Calculated properties

a-HfO2 slab with 6.7 surface OH per nm², reaction C4H11O3Si* + H* → Si(nBu)(OH)3 at a full inhibitor layer of butyltrihydroxysilane (bound by Si(nBu)(OH)3 + OH* → SiC4H11O3* + H2O; 4.2 per nm²), in-plane cell area 1.19 nm² | transition-state theory on optB88-vdW//r²SCAN+rVV10 (remark: r2SCAN+rVV10 missed its lab check on layers' densities and losses; one patch of a glass that a learned potential made; the reference surface relaxed to a lower form) | forward Arrhenius activation energy at 250 °C: 0.70 eV | log10(kf/s⁻¹) at 250 °C: 6.5 | common logarithm of the rate coefficient for the reverse process (per second) at 250 °C: 8.5 | activation energy from the local Arrhenius slope for gaseous product desorption at 250 °C: 2.20 eV | log10 of the first-order rate constant for desorption of the gaseous product in s⁻¹ at 250 °C: 0.2
bare Cu(111) slab, reaction C4H11O3Si* → C4H9* + H2O3Si* at a full inhibitor layer of butyltrihydroxysilane (bound by Si(nBu)(OH)3 → SiC4H11O3* + ½ H2; 5.4 per nm²), in-plane cell area 1.48 nm² | transition-state theory on rev-vdW-DF2//r²SCAN+rVV10 (remark: r2SCAN+rVV10 missed its lab check on layers' densities and losses; the reference surface relaxed to a lower form; with estimated vibrations) | forward Arrhenius activation energy at 250 °C: 2.86 eV | log10(kf/s⁻¹) at 250 °C: -13.9 | log10 of the site-normalized forward reaction rate in s⁻¹ at 250 °C, treating the reaction as irreversible: -13.9